DFT results

Al₃Rh₄Ni(101) surface in P4/mmm, top layer 2 Rh, then 2 Al by r2SCAN → work function 4.5 eV